Crystal, System, Method, Remark, Transition level above valence band of Si (+1/0) [eV], Transition level above valence band of Si (0/-1) [eV]
complex of hydrogen with silicon-site carbon close to where SiO2 meets (001)-oriented Si, "z = 3.8 Å into Si, with z = 0 at interface 1", r2SCAN meta-GGA, one site in one model; one charge is only metastable; the same calculation in HSE06 missed its lab check, -0.25, 0.79